Simulation summary

According to scalar-relativistic r²SCAN, a two-atom system of uncharged Tc and Ta in free space (lowest electronic state found, spin-unrestricted) has a ⟨S²⟩ at 1.4 Å of 0.35, a ⟨S²⟩ at 1.5 Å of 0.17, a ⟨S²⟩ at 1.6 Å of 0.00, a ⟨S²⟩ at 1.8 Å of 0.00 and a ⟨S²⟩ at 2 Å of 0.78.
According to scalar-relativistic r²SCAN, an isolated pair of neutral Ag and Sb atoms (lowest electronic state found, spin-unrestricted) has a ⟨S²⟩ at 2.4 Å of 2.01.
At the scalar-relativistic r²SCAN level, an isolated pair of neutral Br and Rb atoms (lowest electronic state found, spin-unrestricted) shows a ⟨S²⟩ at 0.3 Å of 0.00, a ⟨S²⟩ at 0.35 Å of 0.00, a ⟨S²⟩ at 0.4 Å of 0.63, a ⟨S²⟩ at 0.45 Å of 0.00, a ⟨S²⟩ at 0.5 Å of 0.00 and a ⟨S²⟩ at 0.6 Å of 2.00.
At the scalar-relativistic r²SCAN level, an isolated pair of neutral Ni and Zr atoms (lowest electronic state found, spin-unrestricted) shows a ⟨S²⟩ at 1.2 Å of 2.33, a ⟨S²⟩ at 1.3 Å of 2.01, a ⟨S²⟩ at 1.4 Å of 2.02, a ⟨S²⟩ at 1.5 Å of 2.01, a ⟨S²⟩ at 1.6 Å of 2.01 and a ⟨S²⟩ at 1.8 Å of 2.01.
According to scalar-relativistic r²SCAN, an isolated pair of neutral Pd and Te atoms (lowest electronic state found, spin-unrestricted) has a ⟨S²⟩ at 1.4 Å of 2.01, a ⟨S²⟩ at 1.5 Å of 2.01, a ⟨S²⟩ at 1.6 Å of 2.01, a ⟨S²⟩ at 1.8 Å of 2.01, a ⟨S²⟩ at 2 Å of 2.01 and a ⟨S²⟩ at 2.2 Å of 2.01.
At the scalar-relativistic r²SCAN level, a two-atom system of uncharged Na and La in free space (lowest electronic state found, spin-unrestricted) shows a ⟨S²⟩ at 1.8 Å of 2.06, a ⟨S²⟩ at 2 Å of 2.13, a ⟨S²⟩ at 2.2 Å of 2.20, a ⟨S²⟩ at 2.4 Å of 2.26, a ⟨S²⟩ at 2.6 Å of 2.25 and a ⟨S²⟩ at 2.8 Å of 2.17.
At the scalar-relativistic r²SCAN level, a two-atom system of uncharged Ga and Bi in free space (lowest electronic state found, spin-unrestricted) shows a ⟨S²⟩ at 2.4 Å of 2.02.
According to scalar-relativistic r²SCAN, a two-atom system of uncharged V and Rh in free space (lowest electronic state found, spin-unrestricted) has a ⟨S²⟩ at 1.2 Å of 2.01, a ⟨S²⟩ at 1.3 Å of 2.01, a ⟨S²⟩ at 1.4 Å of 2.04, a ⟨S²⟩ at 1.5 Å of 2.19, a ⟨S²⟩ at 1.6 Å of 2.20 and a ⟨S²⟩ at 1.8 Å of 2.22.
According to scalar-relativistic r²SCAN, a two-atom system of uncharged K and Kr in free space (lowest electronic state found, spin-unrestricted) has a ⟨S²⟩ at 0.25 Å of 0.75, a ⟨S²⟩ at 0.3 Å of 0.75, a ⟨S²⟩ at 0.35 Å of 0.75, a ⟨S²⟩ at 0.4 Å of 0.75, a ⟨S²⟩ at 0.45 Å of 0.75 and a ⟨S²⟩ at 0.5 Å of 0.75.
At the scalar-relativistic r²SCAN level, an isolated pair of neutral Ni and Sn atoms (lowest electronic state found, spin-unrestricted) shows a ⟨S²⟩ at 2.2 Å of 0.55.
According to scalar-relativistic r²SCAN, a two-atom system of uncharged Ga and Nb in free space (lowest electronic state found, spin-unrestricted) has a ⟨S²⟩ at 2.2 Å of 12.01 and a ⟨S²⟩ at 2.4 Å of 12.01.
At the scalar-relativistic r²SCAN level, a two-atom system of uncharged Ar and Zr in free space (lowest electronic state found, spin-unrestricted) shows a ⟨S²⟩ at 2 Å of 2.47, a ⟨S²⟩ at 2.2 Å of 6.00, a ⟨S²⟩ at 2.4 Å of 6.00, a ⟨S²⟩ at 2.6 Å of 6.00, a ⟨S²⟩ at 2.8 Å of 6.00 and a ⟨S²⟩ at 3 Å of 6.00.
According to scalar-relativistic r²SCAN, a two-atom system of uncharged B and Cr in free space (lowest electronic state found, spin-unrestricted) has a ⟨S²⟩ at 0.8 Å of 3.78, a ⟨S²⟩ at 0.9 Å of 3.79, a ⟨S²⟩ at 1 Å of 3.79, a ⟨S²⟩ at 1.1 Å of 3.80, a ⟨S²⟩ at 1.2 Å of 3.81 and a ⟨S²⟩ at 1.3 Å of 3.82.
At the scalar-relativistic r²SCAN level, a two-atom system of uncharged Ar and K in free space (lowest electronic state found, spin-unrestricted) shows a ⟨S²⟩ at 1 Å of 1.23, a ⟨S²⟩ at 1.1 Å of 0.75, a ⟨S²⟩ at 1.2 Å of 0.79, a ⟨S²⟩ at 1.3 Å of 0.76, a ⟨S²⟩ at 1.4 Å of 0.75 and a ⟨S²⟩ at 1.5 Å of 0.75.
According to scalar-relativistic r²SCAN, an isolated pair of neutral Si and Re atoms (lowest electronic state found, spin-unrestricted) has a ⟨S²⟩ at 0.25 Å of 0.75, a ⟨S²⟩ at 0.3 Å of 0.75, a ⟨S²⟩ at 0.35 Å of 0.76, a ⟨S²⟩ at 0.4 Å of 0.76, a ⟨S²⟩ at 0.45 Å of 0.75 and a ⟨S²⟩ at 0.5 Å of 0.76.
According to scalar-relativistic r²SCAN, a two-atom system of uncharged H and Pt in free space (lowest electronic state found, spin-unrestricted) has a ⟨S²⟩ at 0.3 Å of 0.75, a ⟨S²⟩ at 0.35 Å of 0.75, a ⟨S²⟩ at 0.4 Å of 0.75, a ⟨S²⟩ at 0.45 Å of 0.75, a ⟨S²⟩ at 0.5 Å of 0.75 and a ⟨S²⟩ at 0.6 Å of 0.75.
At the scalar-relativistic r²SCAN level, an isolated pair of neutral N and Ge atoms (lowest electronic state found, spin-unrestricted) shows a ⟨S²⟩ at 0.4 Å of 0.75, a ⟨S²⟩ at 0.45 Å of 0.75, a ⟨S²⟩ at 0.5 Å of 0.75, a ⟨S²⟩ at 0.6 Å of 0.75, a ⟨S²⟩ at 0.7 Å of 0.75 and a ⟨S²⟩ at 0.8 Å of 0.75.
At the scalar-relativistic r²SCAN level, an isolated pair of neutral Zr and Ba atoms (lowest electronic state found, spin-unrestricted) shows a ⟨S²⟩ at 1.4 Å of 6.01, a ⟨S²⟩ at 1.5 Å of 6.01, a ⟨S²⟩ at 1.6 Å of 6.01, a ⟨S²⟩ at 1.8 Å of 6.02, a ⟨S²⟩ at 2 Å of 6.04 and a ⟨S²⟩ at 2.2 Å of 12.01.
According to scalar-relativistic r²SCAN, a two-atom system of uncharged K and Ba in free space (lowest electronic state found, spin-unrestricted) has a ⟨S²⟩ at 3.25 Å of 1.02, a ⟨S²⟩ at 3.5 Å of 1.03 and a ⟨S²⟩ at 3.75 Å of 0.81.
At the scalar-relativistic r²SCAN level, an isolated pair of neutral Na and Si atoms (lowest electronic state found, spin-unrestricted) shows a ⟨S²⟩ at 2.4 Å of 3.75.
According to scalar-relativistic r²SCAN, a two-atom system of uncharged Zr and La in free space (lowest electronic state found, spin-unrestricted) has a ⟨S²⟩ at 1.4 Å of 3.76, a ⟨S²⟩ at 1.5 Å of 3.76, a ⟨S²⟩ at 1.6 Å of 3.76, a ⟨S²⟩ at 1.8 Å of 0.76, a ⟨S²⟩ at 2 Å of 0.76 and a ⟨S²⟩ at 2.2 Å of 1.11.
According to scalar-relativistic r²SCAN, a two-atom system of uncharged Sr and Hf in free space (lowest electronic state found, spin-unrestricted) has a ⟨S²⟩ at 2.4 Å of 6.06, a ⟨S²⟩ at 2.6 Å of 6.12 and a ⟨S²⟩ at 2.8 Å of 6.10.
According to scalar-relativistic r²SCAN, a two-atom system of uncharged Nb and Cs in free space (lowest electronic state found, spin-unrestricted) has a ⟨S²⟩ at 0.35 Å of 0.00, a ⟨S²⟩ at 0.4 Å of 0.00, a ⟨S²⟩ at 0.45 Å of 6.01, a ⟨S²⟩ at 0.5 Å of 6.01, a ⟨S²⟩ at 0.6 Å of 0.00 and a ⟨S²⟩ at 0.7 Å of 2.05.
At the scalar-relativistic r²SCAN level, a two-atom system of uncharged Be and Si in free space (lowest electronic state found, spin-unrestricted) shows a ⟨S²⟩ at 1.2 Å of 2.01, a ⟨S²⟩ at 1.3 Å of 2.01, a ⟨S²⟩ at 1.4 Å of 2.01, a ⟨S²⟩ at 1.5 Å of 2.24, a ⟨S²⟩ at 1.6 Å of 2.23 and a ⟨S²⟩ at 1.8 Å of 2.22.
At the scalar-relativistic r²SCAN level, a two-atom system of uncharged S and Ru in free space (lowest electronic state found, spin-unrestricted) shows a ⟨S²⟩ at 0.25 Å of 2.18, a ⟨S²⟩ at 0.3 Å of 2.46, a ⟨S²⟩ at 0.35 Å of 2.03, a ⟨S²⟩ at 0.4 Å of 2.03, a ⟨S²⟩ at 0.45 Å of 2.03 and a ⟨S²⟩ at 0.5 Å of 2.01.
According to scalar-relativistic r²SCAN, an isolated pair of neutral Si and Fe atoms (lowest electronic state found, spin-unrestricted) has a ⟨S²⟩ at 1.8 Å of 2.60 and a ⟨S²⟩ at 2 Å of 3.00.
At the scalar-relativistic r²SCAN level, a two-atom system of uncharged Sr and Sb in free space (lowest electronic state found, spin-unrestricted) shows a ⟨S²⟩ at 1.3 Å of 0.75, a ⟨S²⟩ at 1.4 Å of 0.75, a ⟨S²⟩ at 1.5 Å of 0.75, a ⟨S²⟩ at 1.6 Å of 0.75, a ⟨S²⟩ at 1.8 Å of 0.75 and a ⟨S²⟩ at 2 Å of 0.76.
According to scalar-relativistic r²SCAN, a two-atom system of uncharged K and Sr in free space (lowest electronic state found, spin-unrestricted) has a ⟨S²⟩ at 1.2 Å of 0.76, a ⟨S²⟩ at 1.3 Å of 0.75, a ⟨S²⟩ at 1.4 Å of 0.75, a ⟨S²⟩ at 1.5 Å of 0.76, a ⟨S²⟩ at 1.6 Å of 0.76 and a ⟨S²⟩ at 1.8 Å of 0.80.
According to scalar-relativistic r²SCAN, a two-atom system of uncharged P and Au in free space (lowest electronic state found, spin-unrestricted) has a ⟨S²⟩ at 0.25 Å of 0.00, a ⟨S²⟩ at 0.3 Å of 0.00, a ⟨S²⟩ at 0.35 Å of 0.00, a ⟨S²⟩ at 0.4 Å of 0.00, a ⟨S²⟩ at 0.45 Å of 0.00 and a ⟨S²⟩ at 0.5 Å of 0.00.
At the scalar-relativistic r²SCAN level, a two-atom system of uncharged Be and Zn in free space (lowest electronic state found, spin-unrestricted) shows a ⟨S²⟩ at 0.8 Å of 2.02, a ⟨S²⟩ at 0.9 Å of 2.02, a ⟨S²⟩ at 1 Å of 2.02, a ⟨S²⟩ at 1.1 Å of 2.01, a ⟨S²⟩ at 1.2 Å of 2.01 and a ⟨S²⟩ at 1.3 Å of 2.01.